r2SCAN gives MgEr$_{2}$ (space group I4/mmm) an absorption of a small sphere in water (400 to 700 nm) of 17 μm²/μm³ and an absorption of a small sphere in water (700 to 1350 nm) of 6.6 μm²/μm³.
r2SCAN predicts that CoMnTi$_{4}$ (space group P4/mmm) has an absorption of a small sphere in water (400 to 700 nm) of 13 μm²/μm³ and an absorption of a small sphere in water (700 to 1350 nm) of 4.8 μm²/μm³.
r2SCAN gives TcIr (space group P-6m2) an absorption of a small sphere in water (400 to 700 nm) of 6.0 μm²/μm³ and an absorption of a small sphere in water (700 to 1350 nm) of 3.5 μm²/μm³.
r2SCAN predicts that Al$_{6}$Ag$_{6}$Y (space group Immm) has an absorption of a small sphere in water (400 to 700 nm) of 12 μm²/μm³ and an absorption of a small sphere in water (700 to 1350 nm) of 4.9 μm²/μm³.
r2SCAN predicts that AgPd$_{8}$Y$_{3}$ (space group R3m) has an absorption of a small sphere in water (400 to 700 nm) of 16 μm²/μm³ and an absorption of a small sphere in water (700 to 1350 nm) of 5.8 μm²/μm³.
r2SCAN predicts that Au$_{4}$Mg$_{5}$ (space group P6$_{3}$/mcm) has an absorption of a small sphere in water (400 to 700 nm) of 13 μm²/μm³ and an absorption of a small sphere in water (700 to 1350 nm) of 1.8 μm²/μm³.
r2SCAN gives Ti$_{4}$Se$_{5}$S (space group C2/m) an absorption of a small sphere in water (400 to 700 nm) of 21 μm²/μm³ and an absorption of a small sphere in water (700 to 1350 nm) of 5.9 μm²/μm³.
r2SCAN+rVV10 gives TaZrTe$_{4}$ (space group C2/m) an absorption of a small sphere in water (400 to 700 nm) of 17 μm²/μm³ and an absorption of a small sphere in water (700 to 1350 nm) of 8.4 μm²/μm³.
r2SCAN predicts that Ca2Ag3ZnSn4 (space group P-4m2) has an absorption of a small sphere in water (400 to 700 nm) of 15 μm²/μm³ and an absorption of a small sphere in water (700 to 1350 nm) of 5.4 μm²/μm³.
r2SCAN gives Au$_{11}$CuLa (space group C2/m) an absorption of a small sphere in water (400 to 700 nm) of 23 μm²/μm³ and an absorption of a small sphere in water (700 to 1350 nm) of 3.6 μm²/μm³.
r2SCAN gives RhNiAs$_{4}$ (space group P2$_{1}$/c) an absorption of a small sphere in water (400 to 700 nm) of 9.9 μm²/μm³ and an absorption of a small sphere in water (700 to 1350 nm) of 4.2 μm²/μm³.
r2SCAN gives Zn$_{6}$Au$_{6}$La (space group Immm) an absorption of a small sphere in water (400 to 700 nm) of 17 μm²/μm³ and an absorption of a small sphere in water (700 to 1350 nm) of 3.2 μm²/μm³.
r2SCAN+rVV10 gives CaLa3N (space group Pm-3m) an absorption of a small sphere in water (400 to 700 nm) of 29 μm²/μm³ and an absorption of a small sphere in water (700 to 1350 nm) of 7.1 μm²/μm³.
r2SCAN predicts that Zr$_{6}$ON$_{2}$ (space group Pnnm) has an absorption of a small sphere in water (400 to 700 nm) of 16 μm²/μm³ and an absorption of a small sphere in water (700 to 1350 nm) of 6.1 μm²/μm³.
r2SCAN gives Co3As (space group Cmcm) an absorption of a small sphere in water (400 to 700 nm) of 16 μm²/μm³ and an absorption of a small sphere in water (700 to 1350 nm) of 4.0 μm²/μm³.
r2SCAN predicts that ZnNi$_{2}$Sc (space group Fm$\bar{3}$m) has an absorption of a small sphere in water (400 to 700 nm) of 22 μm²/μm³ and an absorption of a small sphere in water (700 to 1350 nm) of 6.4 μm²/μm³.
r2SCAN predicts that AlIr$_{2}$LaCa (space group Imm2) has an absorption of a small sphere in water (400 to 700 nm) of 15 μm²/μm³ and an absorption of a small sphere in water (700 to 1350 nm) of 5.6 μm²/μm³.
r2SCAN predicts that Ni$_{4}$Sc$_{2}$YSi$_{4}$ (space group Immm) has an absorption of a small sphere in water (400 to 700 nm) of 13 μm²/μm³ and an absorption of a small sphere in water (700 to 1350 nm) of 4.3 μm²/μm³.
r2SCAN gives Ga$_{2}$ZnRh$_{4}$Sc (space group P4/mmm) an absorption of a small sphere in water (400 to 700 nm) of 13 μm²/μm³ and an absorption of a small sphere in water (700 to 1350 nm) of 5.2 μm²/μm³.
r2SCAN gives Au$_{6}$PtHf$_{2}$ (space group C2/m) an absorption of a small sphere in water (400 to 700 nm) of 13 μm²/μm³ and an absorption of a small sphere in water (700 to 1350 nm) of 5.3 μm²/μm³.
r2SCAN predicts that Au$_{9}$Pt$_{2}$Pd (space group P4/mmm) has an absorption of a small sphere in water (400 to 700 nm) of 19 μm²/μm³ and an absorption of a small sphere in water (700 to 1350 nm) of 5.3 μm²/μm³.
r2SCAN gives SnLiK (space group I4/mmm) an absorption of a small sphere in water (400 to 700 nm) of 9.0 μm²/μm³ and an absorption of a small sphere in water (700 to 1350 nm) of 20 μm²/μm³.
r2SCAN predicts that InAu$_{2}$Ag$_{4}$ (space group C2/m) has an absorption of a small sphere in water (400 to 700 nm) of 28 μm²/μm³ and an absorption of a small sphere in water (700 to 1350 nm) of 3.2 μm²/μm³.
r2SCAN predicts that Li2HfAl9 (space group P4/mmm) has an absorption of a small sphere in water (400 to 700 nm) of 7.7 μm²/μm³ and an absorption of a small sphere in water (700 to 1350 nm) of 2.9 μm²/μm³.